Calculated properties

| compound | space group | functional | energy relative to the composition-weighted average of Ag₂CdGeS₃Se and Cu₂CdGeS₃Se in their Cm forms [meV/atom] |
|---|---|---|---|
| CuAgCdGeS3Se | P1 | LDA | -0.882 |